Simulation summary

compound; space group; theory; static k value
BiMn2O5; Pbam; r²SCAN+rVV10, with HSE06's ε∞; 25